Calculations on the gas-phase dissociative ionization e⁻ + Lu(OH) → Lu + OH⁺ + 2 e⁻ with PBE0-D3(BJ)//ωB97X-D3(BJ) (remark: not checked against measurements; an atom's spin-orbit lowering may be too small) yield a thermochemical threshold energy at 0 K of 18.80 eV. With PBE0-D3(BJ)//ωB97X-D3(BJ), we obtain for the reaction TeI2(g) + e⁻ → TeI(g) + I⁻(g) (remark: not checked against measurements) a thermochemical threshold energy at 0 K of -1.39 eV. Calculations on the gas-phase dissociative electron attachment e⁻ + RhCp(CO)(py) → RhCp(CO)⁻ + pyridine (py: pyridine) with PBE0-D3(BJ)//ωB97X-D3(BJ) (remark: not checked against measurements) yield a thermochemical threshold energy at 0 K of 0.01 eV. With ωB97M-V//ωB97X-D3(BJ), we obtain for O⁻ formation from gaseous WOCl4(AsH3) by electron-induced ion-pair dissociation, leaving WCl4(AsH3)⁺ (remark: not checked against measurements) a thermochemical threshold energy at 0 K of 11.94 eV. With PBE0-D3(BJ)//ωB97X-D3(BJ), we obtain for the dissociative attachment process e + GeH2I2 → H + GeHI2⁻ in the gas phase (remark: not checked against measurements) a thermochemical threshold energy at 0 K of -0.06 eV. Calculations on e + GeOBr2 → O + GeBr2+ + 2e (dissociative ionization, gas phase) with CCSD(T)//ωB97X-D3(BJ) (remark: not checked against measurements) yield a thermochemical threshold energy at 0 K of 13.17 eV. Calculations on neutral loss of SH on electron ionization of gaseous As(SH)3 (products: As(SH)2⁺ + SH + 2 e⁻) with r2SCAN-D4//ωB97X-D3(BJ) (remark: not checked against measurements) yield a thermochemical threshold energy at 0 K of 9.77 eV. Calculations on the gas-phase dissociative electron attachment e⁻ + TiCpCl3 → TiCl3 + Cp⁻ with B2GP-PLYP-D3(BJ)//ωB97X-D3(BJ) (remark: not checked against measurements) yield a thermochemical threshold energy at 0 K of 1.68 eV. With CCSD(T)//ωB97X-D3(BJ), we obtain for the gas-phase ion-pair formation e⁻ + Sn(OMe) → Sn⁺ + OCH3⁻ + e⁻ (remark: not checked against measurements) a thermochemical threshold energy at 0 K of 8.77 eV. Calculations on the gas-phase dissociative ionization e⁻ + GeMe3(OiPr) → GeMe3⁺ + OiPr + 2 e⁻ with PBE0-D3(BJ)//ωB97X-D3(BJ) (remark: not checked against measurements) yield a thermochemical threshold energy at 0 K of 10.13 eV. With r2SCAN-D4//ωB97X-D3(BJ), we obtain for the gas-phase dissociative ionization e⁻ + AlMe2(OSiMe3) → AlMe(OSiMe3) + CH3⁺ + 2 e⁻ (remark: not checked against measurements) a thermochemical threshold energy at 0 K of 13.40 eV. With B2GP-PLYP-D3(BJ)//ωB97X-D3(BJ), we obtain for the gas-phase reaction e + SnBr3I → SnBr2I + Br⁺ + 2e (remark: not checked against measurements) a thermochemical threshold energy at 0 K of 14.56 eV. With B2GP-PLYP-D3(BJ)//ωB97X-D3(BJ), we obtain for the reaction CClBr2(g) + e⁻ → CClBr(g) + Br⁻(g) (remark: not checked against measurements) a thermochemical threshold energy at 0 K of -0.92 eV. Calculations on the gas-phase ion-pair formation e⁻ + W(NtBu) → W⁻ + NtBu⁺ (rearranged) + e⁻ with PBE0-D3(BJ)//ωB97X-D3(BJ) (remark: not checked against measurements) yield a thermochemical threshold energy at 0 K of 10.13 eV. With B2GP-PLYP-D3(BJ)//ωB97X-D3(BJ), we obtain for the gas-phase dissociative electron attachment e⁻ + SnMe2(OH) → SnMe(OH)⁻ + CH3 (remark: not checked against measurements) a thermochemical threshold energy at 0 K of 0.60 eV. With CCSD(T)//ωB97X-D3(BJ), we obtain for the gas-phase dissociative electron attachment e⁻ + InH2(NEtMe) → InH2 + NEtMe⁻ (remark: not checked against measurements) a thermochemical threshold energy at 0 K of 2.17 eV.